Calculated properties

an extra Ir atom in organosilicate glass (SiCOH) with one methyl group to each Si, charge 0, mean over cells
functional: DFT-r2SCAN
remark: the glass is a bond-switching model
Q_Bader(Ir) at the initial minimum of the migration path: -0.26 e
total magnetisation at the starting point of the migration path: 1 μB
closest-atom distance from Ir at the starting site for migration: 1.68 Å
distortion energy of the amorphous matrix in the initial state of migration: 7.13 eV

dinickel silicide (Pnma), Li in an interstitial position (Li_i)
functional: RPBE on r²SCAN geometries
remark: not checked against measurements
Li defect formation energy (reference: elemental bulk Li): 2.50 eV

amorphous Ga-Zn mixed oxide with a molar Ga-to-Zn ratio of 1:1, 90 O atoms, defect-free, quenched sample 6
functional: DFT-r2SCAN
remark: not checked against measurements; a learned potential made the glass
standard deviation of per-atom O 1s binding-energy shifts in the initial-state approximation: 0.39 eV
lowest initial-state O 1s core-level shift (CLS) with respect to the mean binding energy: -0.83 eV
highest initial-state O 1s binding energy minus the mean for the same atoms: 1.06 eV

reaction Co(Me-amd)2* → Co(Me-amd)* + Me-amd* on Co/Si-terminated CoSi2(110), Me-amd: N,N'-dimethylacetamidinate
functional: harmonic transition-state theory on rev-vdW-DF2
remark: this method missed its lab check on barriers; DFT didn't follow the whole path
log10(kf/s⁻¹) at 200 °C: 7.1
log10(kf/s⁻¹) at 300 °C: 8.1
log10(kf/s⁻¹) at 400 °C: 8.7
log10 kb (s⁻¹ per site, unit coverages) at 300 °C: -15.1
reactive sticking coefficient at 300 °C (log10): 0.0

monoclinic P21/c Hf0.75Zr0.25O2 with 6.25% cation-site Sr doping and 3.12% of O sites vacant for charge compensation, stress-free, one quasi-random Hf23Zr7Sr2O62 cell
functional: HSE06 on r²SCAN+rVV10 geometries
remark: not checked against measurements
calculated band gap Eg (counting any defect levels): 5.27 eV

clean Cu(110), surface Cu atom (bonded to H and 7 Cu; level with the adsorbate-free surface's top heavy atom; one of 2 alike) beside the adsorbed product of the step N2H4 → NHNH2* + H* (N2H4 dissociates at a bond to H), coverage 0.93 per nm²
functional: RPBE ΔSCF on r²SCAN+rVV10 geometries
remark: the product may have lower forms
Cu 2p3/2 core-level binding energy (CLBE, Fermi-level reference, aligned to one measured peak): 932.62 eV
Cu 2p3/2 core-level shift with respect to the substrate line: -0.19 eV

reconstructed F-terminated amorphous SiO2, one impact of a neutral 5 eV O atom, incident along the normal, on a line that passes 0.56 Å from F 1.4 Å below the top and 0.92 Å from Si 2.3 Å below the top, slab at 0 K, depths below the host's highest atom, negative above it
functional: r²SCAN molecular dynamics
remark: the total energy wasn't well conserved; one trajectory, not a mean; a learned potential made the glass
PE gain (t = 1.2 fs): -0.03 eV
PE gain (t = 9.3 fs): 0.05 eV
PE gain (t = 17.8 fs): 1.52 eV
PE gain (t = 32.7 fs): 1.88 eV
PE gain (t = 47.7 fs): 2.25 eV
PE gain (t = 64 fs): 2.35 eV

Mg atom inserted into amorphous Ta3N5, Fermi level at mid-gap
functional: r²SCAN+rVV10 on r²SCAN geometries
remark: not checked against measurements; a learned potential made the glass
charge state with the lowest formation energy: 2 e

MgO (Fm-3m), Li on Mg's site next to Ti on Mg's site, charge 0, spin 1/2, about Cs symmetry, nucleus: Li with 6 O at 2.08 to 2.24 Å, part of the defect, 3.0 Å from the atom with the most spin
functional: DFT-HSE06
smallest-magnitude principal value of the ⁷Li hyperfine tensor: -1.12 MHz
⁷Li principal hyperfine coupling constant of intermediate magnitude: -1.23 MHz
⁷Li principal hyperfine coupling constant of largest magnitude: 2.07 MHz

Hf(CH3O)(OH)3 + H2O → Hf(OH)4 + CH3OH (gas-phase protonolysis)
functional: transition-state theory with Eckart tunneling on ωB97M-V//ωB97X-D3(BJ)
remark: this method missed its lab check on rates; overstated, as the saddle lies below the reactants
log10(k∞/cm³ molecule⁻¹ s⁻¹) at 100 °C: -13.7
log10(k∞/cm³ molecule⁻¹ s⁻¹) at 200 °C: -13.8
log10(k∞/cm³ molecule⁻¹ s⁻¹) at 300 °C: -13.8
log10(k∞/cm³ molecule⁻¹ s⁻¹) at 400 °C: -13.8

magnesium-doped AlP (F-43m) with a dopant concentration of 7.6×10²⁰ atoms/cm³ (3.12% of the aluminum replaced), periodic array of neutral dopants, at the undoped r2SCAN lattice, no spin-orbit coupling
functional: TASK on r²SCAN geometries
remark: not checked against measurements
shift caused by doping in the lowest of the levels split from the top of the valence band: -0.423 eV
spectral weight (SW) of the lowest of the levels split from the top of the valence band: 9 %
dopant-induced energy shift of the second-lowest-lying state split from the valence-band edge: 0.088 eV
weight of the second-lowest split VBM level in the spectral function: 91 %

β-gallia, Al–Zn complex (AlGa–ZnGa), charge 0, spin 1/2, on the Ga site with 4 O at a mean 1.84 Å and the Ga site with 6 O at a mean 2.00 Å, about C1 symmetry, nucleus: O with 1 Ga at 1.91 Å, 1 Al at 1.96 Å and 1 Zn at 2.03 Å, with the most spin
functional: DD-PBE0 on HSE06 geometries
isotropic ¹⁷O hyperfine constant A_iso: -66.0 MHz
A_dip(¹⁷O) (A∥ = A_iso + 2A_dip): -116 MHz
eQV_zz/h at the ¹⁷O nucleus: -10.7 MHz
atomic spin population (Voronoi partitioning): 0.745 electrons